With r²SCAN+rVV10, we obtain for TiI4 adsorbed on a full inhibitor layer of aniline (bound by aniline → C6H6N* + ½ H2; 4.5 per nm²), less one molecule per cell, on clean TiN (100) facet (1.78 nm² supercell) a nearest-neighbour distance from the molecule's I to inhibitor H of 3.22 Å, a Ti height of the precursor above the pristine layer's top heavy atom of 2.4 Å and a net molecular charge in the adsorbed state (Bader partitioning) of -0.27 e.